First-principles data

formula	case	functional	remark	BE(C 1s) relative to E_vac of the surface prior to adsorption (single-line experimental calibration) [eV]
hydroxylated m-HfO2(-111) with terminal and bridging OH coverages of 2.3 and 2.3 nm⁻²	C atom (in C2H6In; bonded to 3 H and In; one of 2 alike) of the adsorbed product of the step O-H* + InMe3 → O-InMe2* + CH4, at a coverage of 0.76/nm²	HSE06 ΔSCF on r²SCAN+rVV10 geometries	its lab check passed, but had no case like this; the product may have lower forms	288.91